DFT results

## trigonal yttrium oxyfluoride
HSE06+D3 results
static dielectric constant: 12

## intermetallic NiBe2Al in Fm-3m, cubic
DFT-PBE results
density: 4.28 g/cm³
energy above competing phases: 164 meV/atom
cohesive energy: 4.13 eV/atom
states at Fermi level: 0.24 per eV per atom

## Tl3GeTe3 in R-3, rhombohedral
DFT-r2SCAN results
density: 7.19 g/cm³
energy above competing phases: -24 meV/atom
cohesive energy: 2.73 eV/atom
experimental value: Tl3GeTe3 (triclinic, P-1): density 7.68 g/cm³ (calculated from X-ray cell)

## Li5CuSbAs in Pmma
GLLB-SC results
calculated excess of the least direct gap over the band gap in GLLB-SC: 0.96 eV

## KNaCoO3 in Cmcm
r²SCAN+U results
calculated least direct gap: 0.76 eV

## NaMgAlF6 (sodium magnesium aluminum fluoride) in Pc, monoclinic
DFT-r2SCAN results
net magnetic moment: 0.0 μB/atom

## RbMn2As2H in I4mm, tetragonal
DFT-r2SCAN results
density: 4.53 g/cm³
energy above competing phases: 19 meV/atom
cohesive energy: 3.04 eV/atom

## ZrMoGe (zirconium molybdenum germanide) in Pnma, orthorhombic
DFT-r2SCAN results
bulk modulus: 179 GPa

## intermetallic LaZn3 in Cmcm, orthorhombic
DFT-PBE results
bulk modulus: 57 GPa

## Sb2(NH3)NH2Cl11 in P1, triclinic
r²SCAN+D3 results
net magnetic moment: 0.0 μB/atom

## RbPbF3 in P213
DFT-HSE06 results
calculated band gap: 5.5 eV

## intermetallic LaPtCu4 in F-43m, cubic
DFT-r2SCAN results
formation energy: -0.3 eV/atom

## MnSiO4 in C2/m, monoclinic
r²SCAN+U results
largest atomic moment: 2.59 μB
magnetisation: 0.00 T
lead of parallel spins over the best other order: -4 meV per magnetic atom

## TiVCr2C4 (titanium vanadium chromium carbide) in P-3m1, trigonal
DFT-r2SCAN results
net magnetic moment: 0.0 μB/atom

## NiScO3 in R3
r²SCAN+U results
density: 4.92 g/cm³
energy above competing phases: 75 meV/atom

## KMgCuC4 in P4222
DFT-r2SCAN results
net magnetic moment: 0.0 μB/atom

## ThMnCuGe2 (thorium manganese copper germanide) in P4_2/mmc, tetragonal
DFT-PBE results
largest atomic moment: 2.96 μB
magnetisation: 0.40 T
size of the spin polarisation at Fermi level: 35 %
lead of parallel spins over the best other order: 53 meV per magnetic atom

## CsNbS2 (cesium niobium sulfide) in P6_3/mmc, hexagonal
HSE06+D3 results
volume: 21 Å³/atom

## CuBe2AlSe4 (copper beryllium aluminum selenide) in I-4, tetragonal
DFT-HSE06 results
calculated band gap: 3.0 eV

## Li2MnSnO4 (lithium manganese tin oxide) in P2/c, monoclinic
r²SCAN+U results
net magnetic moment: 0.0 μB/atom

## BaWO4 in Cmc21
DFT-HSE06 results
calculated band gap: 3.6 eV

## Ba2OClF in Cmme, orthorhombic
r²SCAN+rVV10 results
formation energy: -3.3 eV/atom

## YAg2Ge2 in I4/mmm
DFT-r2SCAN results
density: 7.62 g/cm³
energy above competing phases: 40 meV/atom
cohesive energy: 3.92 eV/atom
states at Fermi level: 0.20 per eV per atom

## intermetallic CaPdGa in Pnma, orthorhombic
DFT-r2SCAN results
net magnetic moment: 0.0 μB/atom